First-principles data

Crystal & Case & Functional & Surface energy [J/m²] \\
\hline
eta-Ti$_{3}$N$_{2}$ & (11$\bar{2}$0) slab, 6.0 Å thick layer & PET-MAD-S 1.6 (machine-learned potential) & 2.90 \\